First-principles data

- Sr2ScNbO6 in P21/c, (010) surface, 8.5 Å film: optPBE-vdW electron affinity χ 3.10 eV
- GaMn2InO6 in #146, Ge dopant on a Ga site (Ge_Ga), 1 of 4 replaced: HSE06 calculated max. energy gap near EF 0.530 eV, calculated energy separation between the highest filled and lowest empty states 0.000 eV, net spin magnetic moment per cell 33 μ_B, largest local magnetic moment (spin contribution) 4.505 μ_B
- Cr7Co in Im-3m, far pair: r²SCAN (remark: doubtful) closest separation of the Co atom pair 5.065 angstrom
- NiYF5(110) surface in #15, 10.1 Å thick film: PET-OMat-S (machine-learned potential) (remark: not the ground state) surface formation energy 0.83 J/m2
- Be2HgZnTe2Se2 in Cm: PBEsol ΔE_mix vs. P3m1 Be2HgZnTe4 and P3m1 Be2HgZnSe4 19.66 meV atom⁻¹
- IrCa4O6 in #167, Ba dopant on a Ca site (Ba_Ca) (6-fold site), 1 of 16 replaced: LDA (remark: doubtful: it includes the strain energy of another functional's geometry) substitutional energy 2.26 eV
- Sc2PBi(11-20) surface in #166, 5.7 Å thick film: PET-OMAD-S (machine-learned potential) surface formation energy 1.27 J/m2
- PdMoHf4(110) surface in #123, 4.7 Å thick film: r²SCAN average nearest-neighbor distance ⟨dNN⟩ 2.673 angstrom, slab thickness between the outermost nuclei 2.239 angstrom, shortest interatomic distance 2.661 angstrom
- GaAg6Au5 in #12, neutral Au vacancy (V_Au) (next to 6 Ag and 6 Au), 36-site supercell: PBEsol density of states within about 0.4 eV of the Fermi energy 0.297 states/eV per atom
- C15 Co2Ti: MGGAC density of states within about 0.4 eV of the Fermi energy 1.292 states/eV per atom
- VScO3(001) surface in #62, 5.0 Å thick film: r²SCAN electron affinity χ 3.57 eV
- SnCuAg2S4 in #82, In dopant on a Sn site (In_Sn), 1 of 4 replaced: r²SCAN density of states within about 0.4 eV of the Fermi energy 0.587 states/eV per atom
- beta-Y2Si2O7 in #12: DD-RSH-CAM calculated max. energy gap near EF 8.722 eV, calculated energy separation between the highest filled and lowest empty states 8.722 eV
- FeMn2B2 in #127: SevenNet-l3i5 (machine-learned potential) GH 89.61 GPa, VRH-averaged elastic modulus E 238.6 GPa, C11 358.3 GPa, C12 201.5 GPa, C13 209.1 GPa, C33 234.3 GPa
- CaZrIr2Al in I-4m2: r²SCAN+SOC (remark: doubtful: it includes the strain energy of another functional's geometry) E_f -0.80 eV atom⁻¹
- Al3CoRu2 in #69, Zn dopant on an Al site (Zn_Al) (next to 2 Co and 6 Ru), 1 of 12 replaced: LDA (remark: doubtful: it includes the strain energy of another functional's geometry) substitutional energy 1.55 eV